Simulation summary

Formula & Space group & Functional & Result \\
\hline
ScMgBi$_2$ & R3m & r²SCAN+rVV10 & states at the Fermi level per eV per atom of its element (Sc 3d) 0.56; states at the Fermi level per eV per atom of its element (Bi 6s) 0.032; states at the Fermi level per eV per atom of its element (Bi 6p) 0.59 \\
Sc$_4$CuIn$_3$ & P4/mmm & DFT (r2SCAN) & states at the Fermi level per eV per atom of its element (Sc 3d) 0.96; states at the Fermi level per eV per atom of its element (Cu 3d) 0.14; states at the Fermi level per eV per atom of its element (In 5s) 0.027; states at the Fermi level per eV per atom of its element (In 5p) 0.20 \\
Zr$_3$CrAl$_3$Ge$_2$ & P$\bar{6}$2m & DFT (r2SCAN) & states at the Fermi level per eV per atom of its element (Zr 4d) 1.29; states at the Fermi level per eV per atom of its element (Cr 3d) 0.59; states at the Fermi level per eV per atom of its element (Al 3p) 0.13; states at the Fermi level per eV per atom of its element (Ge 4s) 0.007; states at the Fermi level per eV per atom of its element (Ge 4p) 0.10 \\
Ca5FePb3 & P63/mcm & DFT (r2SCAN) & states at the Fermi level per eV per atom of its element (Ca 3d) 0.29; states at the Fermi level per eV per atom of its element (Fe 3d) 0.63; states at the Fermi level per eV per atom of its element (Pb 6s) 0.007; states at the Fermi level per eV per atom of its element (Pb 6p) 0.56 \\